Computed values

According to SCAN+rVV10, BeCu$_2$SnTe$_4$ in #82 ([100] axis strained uniaxially by -2.4%) has a V/N of 26 Å³ per atom.